DFT results

[HSE06 with r2SCAN's spin-orbit shift] GaSe/GaTe van der Waals heterostructure: computed bandgap of the bottom layer = 2.105 eV, computed bandgap of the top layer = 2.983 eV
[HSE06 with r2SCAN's spin-orbit shift] ZrSe2 on SnS2: computed bandgap of the bottom layer = 2.457 eV, computed bandgap of the top layer = 1.075 eV